Computed values

With r²SCAN+D4, we obtain for sodium strontium copper fluoride (NaSrCuF$_6$) [P312] a maximum local spin moment of 1.243 μB. With LDA (VWN), we obtain for a sheet of Tl2O [R-3m] (1 layer) a calculated E$_g$ of 0.9 eV.